First-principles data

When a C atom (bonded to H, 2 C and Hf; one of 5 alike) of intact adsorbed HfCp(NMe2)3 on surface-hydroxylated m-HfO2(-111) (2.3 OH_t and 2.3 OH_br per nm²) (surface coverage 0.76 nm⁻²) is calculated with r2SCAN ΔSCF on r2SCAN+rVV10 geometries (remark: not checked against measurements), the C 1s chemical shift ΔEb against C with H, 2 C and Hf neighbours in HfCp(NMe2)3 vapour is 0.07 eV, the initial-state part of the C 1s shift (relative to C bonded to H, 2 C and Hf in gaseous HfCp(NMe2)3) is 0.88 eV and the final-state (screening) part of the C 1s shift (relative to C bonded to H, 2 C and Hf in gaseous HfCp(NMe2)3) is -0.81 eV.
We ran r2SCAN ΔSCF on r2SCAN+rVV10 geometries on a C atom (in C6H18N3O3Sn; bonded to 3 H and N; one of 5 alike) of the adsorbed product of the step O-Sn(NMe2)3* + O3 → O-Sn(NMe2)2(NMeCH2-OOOH)* (earlier: Sn(NMe2)4 binds at O-H and loses NMe2 as HNMe2) on α-cristobalite SiO2(101) slab with single (Q3) silanols at a coverage of 4.9 nm⁻² (surface coverage 0.61 nm⁻²) (remark: not checked against measurements; the product may have lower forms) and found that its carbon 1s binding energy minus that of carbon bonded to 3 hydrogen atoms and one nitrogen atom in gaseous Sn(NMe2)4 is 0.40 eV, its ΔBE_initial(C 1s) vs. C bonded to 3 H and N in Sn(NMe2)4(g) is 1.10 eV and its final-state (screening) part of the C 1s shift (relative to C bonded to 3 H and N in gaseous Sn(NMe2)4) is -0.70 eV.